Calculated properties

Formula, Symmetry, Case, Method, Remark, Result
C2H6 adsorbed on Al-terminated NiAl(100), -, -, rev-vdW-DF2, -, C–H bond distance in the adsorbate 1.10 Å; length of the C–C bond in the adsorbed state 1.52 Å
bare C54-TiSi2(001), -, "Cl atom (in Cl4Ta; bonded to Ta) of reacted TaCl5 (split into Cl4Ta (on Si and Ti) and Cl (on Ti)), coverage 0.64 per nm²", r2SCAN ΔSCF on r2SCAN+rVV10 geometries, "not checked against measurements; the thin slab distorts; the surface is metastable, as it has a lower form; other products may be lower", "ΔE_B(Cl 2p3/2) + Φ(adsorbate-free surface), relative to the average over 5 Cl bonded to Ta in gaseous TaCl₅ -3.41 eV; initial-state part of the Cl 2p3/2 shift (relative to Cl bonded to Ta in gaseous TaCl5, a mean over 5 such atoms, after adding the adsorbate-free surface's work function) -1.22 eV; final-state (screening) part of the Cl 2p3/2 shift (relative to Cl bonded to Ta in gaseous TaCl5, a mean over 5 such atoms, after adding the adsorbate-free surface's work function) -2.19 eV"
"amorphous Si₂N₂O with surface concentrations [NH₂] = 1.7 nm⁻², [OH] = 3.4 nm⁻² and [NH] = 3.4 nm⁻²", -, "etch step (*N)(*O)2SiF + HF(g) → (*N)(*O)SiF2 + *OH (HF breaking the Si-O back bond, with a neighbouring group of the surface as the proton's relay), reacting Si (pre-reaction bonds Si–F 1.59, Si–O 1.62/1.62, Si–N 1.70 Å), 1.62 Å bond broken, 1.18 nm² slab cell", rev-vdW-DF2//r2SCAN+rVV10, "not checked against measurements; one patch of a glass that a learned potential made; one site of one small amorphous model; the surface is metastable, as it has a lower form", "adsorption energy E_ads before reaction (negative = exothermic) -0.79 eV; ΔE_rxn (separated reactants → product, best site found) -0.40 eV"
cyclic CH₂CH₂CH₂CH₂CH₂CH₂CH₂CH₂ adsorbed on the Ir(100) surface, -, -, rev-vdW-DF2, this method missed its lab check, ΔE_ads (negative for stable adsorption) -0.86 eV; formation energy referenced to gas-phase CH₄ and H₂ 4.61 eV
a-TeO₂, -, "reaction Te-O + NH3 → Te-NH2 + H-O of one molecule with one Te-O bond, scission of a representative 1.99 Å bond, with 4 O around the attacked tellurium and 2 Te subtending 123° at the leaving oxygen", PBE0-D3(BJ) on r2SCAN+rVV10 geometries, a learned potential made the glass; the attacked bond doesn't fully break, calculated supercell bandgap at the Γ point in the transition state 4.49 eV; calculated Γ-point electronic gap of the cell in the reaction's final state 4.37 eV
wurtzite GaN, -, "Mn_Ga-Sn_Ga associate, charge 0, spin 5/2, about C1 symmetry, nucleus: Ga with 4 N at 1.90 to 1.96 Å, 3.14 Å from the atom with the most spin", DD-PBE0 on HSE06 geometries, the isotropic part lacks core polarization, "isotropic hyperfine parameter a(⁶⁹Ga) 8.80 MHz; b(⁶⁹Ga) (axial hf term, A∥ = a + 2b) 0.59 MHz"
Ga dangling bond with three N back-bonds plus an added Cl atom near the interface between SiO₂ and the polar faces of GaN, -, "0.6 Å deep in GaN, interface 1, Ga-face (0001) GaN/SiO₂", HSE06, one site in one model; the passivant also bonds to other atoms, "total spin moment in charge state +2 0.00 Bohr magnetons; nearest-neighbor distance of the Cl atom, to N, charge state +2 1.806 Å; IAO atomic charge of Cl for the defect in charge state +2 0.31 e"
zirconium boride (ZrB₂), P6/mmm, "O bound to the B vacancy, nearest neighbors of O: 1 B", r2SCAN, -, O Bader charge -1.56 e; O Bader volume 9.6 Å3